Computed values

formula	case	functional	remark	quadrupole coupling C_Q of ¹¹⁵In [MHz]	field-gradient asymmetry η
a-InGaZnO4 (low density, 4.75 g/cc)	In atom (neighbours O at 2.08, 2.15, 2.18, 2.27 and 2.34 Å; H at 1.88 Å; nearest metal Ga at 2.97 Å; 1.88 Å from the defect) at interstitial H (charge -1; as H on metal; nearest metals In at 1.9 Å, In at 2.1 Å, In at 2.8 Å, In at 2.8 Å and Zn at 2.9 Å)	LAK on r2SCAN geometries	such values missed their lab check, which had only other elements; a learned potential made the glass; the structure isn't a minimum in HSE06; usually not the lowest form at this charge	-115	0.68